DFT results

monoclinic C₉H₉N₅O₃ in Cc, No. 9 was studied in r2SCAN+rVV10, where its pressure derivative of the band gap equals -157 meV/GPa, its computed volume deformation potential of the band gap aV equals 2.41 eV, its computed derivative of the smallest direct gap with respect to ln V equals 2.05 eV and its bulk modulus equals 15.3 GPa.
Within r2SCAN+rVV10, monoclinic C₈H₈N₂Br₂ in C2/m, No. 12 is found to have a pressure derivative of the band gap of -33.5 meV/GPa, a computed volume deformation potential of the band gap aV of 0.37 eV, a computed derivative of the smallest direct gap with respect to ln V of 0.37 eV and a bulk modulus of 11.1 GPa.
Within r2SCAN+U, monoclinic brownmillerite Co₂Ca₂O₅ in P2/c, No. 13 is found to have a pressure derivative of the band gap of -7.4 meV/GPa, a computed volume deformation potential of the band gap aV of 1.02 eV, a computed derivative of the smallest direct gap with respect to ln V of 0.83 eV, a volume scaling exponent of the magnetic moment of 0.15 and a bulk modulus of 138 GPa.
monoclinic Ag₂SrSiSe₂S₂ in C2, No. 5 was studied in r2SCAN meta-GGA, where its pressure derivative of the band gap equals -33.9 meV/GPa, its computed volume deformation potential of the band gap aV equals 1.41 eV, its computed derivative of the smallest direct gap with respect to ln V equals 2.02 eV and its bulk modulus equals 41.7 GPa.
monoclinic K₂AgC₂O₆ in C2/m, No. 12 was studied in r2SCAN meta-GGA, where its pressure derivative of the band gap equals 7.4 meV/GPa, its computed volume deformation potential of the band gap aV equals -0.18 eV, its computed derivative of the smallest direct gap with respect to ln V equals -0.34 eV, its volume scaling exponent of the magnetic moment equals -0.17 and its bulk modulus equals 24.3 GPa.
Within r2SCAN meta-GGA, BaCeO3 in Imma is found to have a pressure derivative of the band gap of 9.4 meV/GPa, a computed volume deformation potential of the band gap aV of -1.12 eV, a computed derivative of the smallest direct gap with respect to ln V of -1.12 eV and a bulk modulus of 119 GPa.
hexagonal Ba₃CaFe₂O₉ (barium calcium iron oxide) in P6₃/mmc, No. 194 was studied in r2SCAN+U, where its pressure derivative of the band gap equals 30.1 meV/GPa, its computed volume deformation potential of the band gap aV equals -3.35 eV, its computed derivative of the smallest direct gap with respect to ln V equals -2.71 eV, its volume scaling exponent of the magnetic moment equals 0.48 and its bulk modulus equals 111 GPa.
monoclinic C₁₀H₂₀Br₂GeS₄ in P2/c, No. 13 was studied in r2SCAN+rVV10, where its pressure derivative of the band gap equals -146 meV/GPa, its computed volume deformation potential of the band gap aV equals 1.69 eV, its computed derivative of the smallest direct gap with respect to ln V equals 1.20 eV and its bulk modulus equals 11.5 GPa.
monoclinic C₄H₁₈CaCl₂O₈ in C2/c, No. 15 was studied in r2SCAN+rVV10, where its pressure derivative of the band gap equals 124 meV/GPa, its computed volume deformation potential of the band gap aV equals -2.48 eV, its computed derivative of the smallest direct gap with respect to ln V equals -2.76 eV and its bulk modulus equals 19.9 GPa.
Within r2SCAN+U, orthorhombic Ni₅HfO₁₀B₂ in Pnma, No. 62 is found to have a pressure derivative of the band gap of -4.4 meV/GPa, a computed volume deformation potential of the band gap aV of 0.78 eV, a volume scaling exponent of the magnetic moment of 0.04 and a bulk modulus of 177 GPa.
tetragonal Ca₄SiP₄ in P4₂/nmc, No. 137 was studied in r2SCAN meta-GGA, where its pressure derivative of the band gap equals -31.4 meV/GPa, its computed volume deformation potential of the band gap aV equals 1.87 eV, its computed derivative of the smallest direct gap with respect to ln V equals 1.91 eV and its bulk modulus equals 59.5 GPa.
Within r2SCAN meta-GGA, trigonal CaGeIrO₆ in P3̄1c, No. 163 is found to have a pressure derivative of the band gap of -6.4 meV/GPa, a computed volume deformation potential of the band gap aV of 0.68 eV, a computed derivative of the smallest direct gap with respect to ln V of 0.06 eV, a volume scaling exponent of the magnetic moment of 0.08 and a bulk modulus of 107 GPa.
Within r2SCAN+U, triclinic Al₁₉CrO₃₀ (aluminum chromium oxide) in P1, No. 1 is found to have a pressure derivative of the band gap of 12.1 meV/GPa, a computed volume deformation potential of the band gap aV of -3.10 eV, a volume scaling exponent of the magnetic moment of 0.12 and a bulk modulus of 255 GPa.
Within r2SCAN+U, orthorhombic SnVO₄ (tin vanadium oxide) in Cmmm, No. 65 is found to have a pressure derivative of the band gap of 1.5 meV/GPa, a computed volume deformation potential of the band gap aV of -0.35 eV, a computed derivative of the smallest direct gap with respect to ln V of -0.42 eV, a volume scaling exponent of the magnetic moment of 0.57 and a bulk modulus of 232 GPa.
Within r2SCAN meta-GGA, tetragonal LiSrN (lithium strontium nitride) in P4₂/mmc, No. 131 is found to have a pressure derivative of the band gap of 9.0 meV/GPa, a computed volume deformation potential of the band gap aV of -0.52 eV, a computed derivative of the smallest direct gap with respect to ln V of -2.47 eV and a bulk modulus of 58.3 GPa.
orthorhombic FeF₄ (iron fluoride) in P2₁2₁2₁, No. 19 was studied in r2SCAN+U, where its pressure derivative of the band gap equals -77.4 meV/GPa, its computed volume deformation potential of the band gap aV equals 2.21 eV, its computed derivative of the smallest direct gap with respect to ln V equals 2.38 eV, its volume scaling exponent of the magnetic moment equals 0.02 and its bulk modulus equals 28.6 GPa.
monoclinic SrCa₂ZnF₈ (strontium calcium zinc fluoride) in P2/m, No. 10 was studied in r2SCAN meta-GGA, where its pressure derivative of the band gap equals 45.3 meV/GPa, its computed volume deformation potential of the band gap aV equals -3.81 eV, its computed derivative of the smallest direct gap with respect to ln V equals -3.33 eV and its bulk modulus equals 84.0 GPa.
orthorhombic TiMg₂GeN₄ in Pmn2₁, No. 31 was studied in r2SCAN meta-GGA, where its pressure derivative of the band gap equals 17.8 meV/GPa, its computed volume deformation potential of the band gap aV equals -2.74 eV, its computed derivative of the smallest direct gap with respect to ln V equals -2.81 eV and its bulk modulus equals 153 GPa.
BiAuIn4Se8 in R3m was studied in r2SCAN+rVV10, where its pressure derivative of the band gap equals 7.5 meV/GPa, its computed volume deformation potential of the band gap aV equals -0.47 eV, its computed derivative of the smallest direct gap with respect to ln V equals -1.24 eV and its bulk modulus equals 63.0 GPa.
monoclinic BiSbTe₃ in P2₁/m, No. 11 was studied in r2SCAN+rVV10, where its pressure derivative of the band gap equals -43.4 meV/GPa, its computed volume deformation potential of the band gap aV equals 1.13 eV, its computed derivative of the smallest direct gap with respect to ln V equals 2.27 eV and its bulk modulus equals 26.0 GPa.
tetragonal CuIn₅Se₈ (copper indium selenide) in P4̄2m, No. 111 was studied in r2SCAN+rVV10, where its pressure derivative of the band gap equals 36.8 meV/GPa, its computed volume deformation potential of the band gap aV equals -1.36 eV, its computed derivative of the smallest direct gap with respect to ln V equals -1.36 eV and its bulk modulus equals 36.9 GPa.
monoclinic BaLiB₃S₆ in Cc, No. 9 was studied in r2SCAN meta-GGA, where its pressure derivative of the band gap equals -39.5 meV/GPa, its computed volume deformation potential of the band gap aV equals 0.79 eV, its computed derivative of the smallest direct gap with respect to ln V equals 0.66 eV and its bulk modulus equals 19.9 GPa.
orthorhombic CaFe₃O₅ (calcium iron oxide) in Cmcm, No. 63 was studied in r2SCAN+U, where its pressure derivative of the band gap equals -13.2 meV/GPa, its computed volume deformation potential of the band gap aV equals 2.24 eV, its computed derivative of the smallest direct gap with respect to ln V equals 2.24 eV, its volume scaling exponent of the magnetic moment equals 0.09 and its bulk modulus equals 170 GPa.
monoclinic PtP₂S₆ in C2, No. 5 was studied in r2SCAN+rVV10, where its pressure derivative of the band gap equals -65.4 meV/GPa, its computed volume deformation potential of the band gap aV equals 1.72 eV, its computed derivative of the smallest direct gap with respect to ln V equals 1.14 eV and its bulk modulus equals 26.3 GPa.
monoclinic La₂O₆S in C2/c, No. 15 was studied in r2SCAN meta-GGA, where its pressure derivative of the band gap equals 13.2 meV/GPa, its computed volume deformation potential of the band gap aV equals -1.46 eV, its computed derivative of the smallest direct gap with respect to ln V equals -1.91 eV and its bulk modulus equals 111 GPa.
Na6(PO4)2·H2O in C2/c was studied in r2SCAN meta-GGA, where its pressure derivative of the band gap equals 114 meV/GPa, its computed volume deformation potential of the band gap aV equals -6.01 eV, its computed derivative of the smallest direct gap with respect to ln V equals -6.01 eV and its bulk modulus equals 52.6 GPa.
monoclinic K₂CoCl₄ (potassium cobalt chloride) in P2₁/c, No. 14 was studied in r2SCAN+U+rVV10, where its pressure derivative of the band gap equals -38.4 meV/GPa, its computed volume deformation potential of the band gap aV equals 0.71 eV, its computed derivative of the smallest direct gap with respect to ln V equals 0.72 eV, its volume scaling exponent of the magnetic moment equals 0.01 and its bulk modulus equals 18.5 GPa.
monoclinic NiC₂O₄ in P2₁/c, No. 14 was studied in r2SCAN+U, where its pressure derivative of the band gap equals -35.4 meV/GPa, its computed volume deformation potential of the band gap aV equals 2.00 eV, its computed derivative of the smallest direct gap with respect to ln V equals 2.17 eV, its volume scaling exponent of the magnetic moment equals 0.00 and its bulk modulus equals 56.6 GPa.
Within r2SCAN meta-GGA, Al2WO6 in P42/mnm is found to have a pressure derivative of the band gap of 0.1 meV/GPa, a computed volume deformation potential of the band gap aV of -0.02 eV, a computed derivative of the smallest direct gap with respect to ln V of -0.02 eV and a bulk modulus of 240 GPa.
trigonal CoLa₆Ge₂S₁₄ in P3, No. 143 was studied in r2SCAN meta-GGA, where its pressure derivative of the band gap equals -28.4 meV/GPa, its computed volume deformation potential of the band gap aV equals 1.80 eV, its computed derivative of the smallest direct gap with respect to ln V equals 1.46 eV, its volume scaling exponent of the magnetic moment equals -0.02 and its bulk modulus equals 63.4 GPa.
aphthitalite (K₃NaS₂O₈) was studied in r2SCAN meta-GGA, where its pressure derivative of the band gap equals 165 meV/GPa, its computed volume deformation potential of the band gap aV equals -6.32 eV, its computed derivative of the smallest direct gap with respect to ln V equals -5.92 eV and its bulk modulus equals 38.2 GPa.
Within r2SCAN+U, Mg2ScWO6 in P1 is found to have a pressure derivative of the band gap of -5.3 meV/GPa, a computed volume deformation potential of the band gap aV of 0.92 eV, a computed derivative of the smallest direct gap with respect to ln V of 0.27 eV, a volume scaling exponent of the magnetic moment of 0.17 and a bulk modulus of 173 GPa.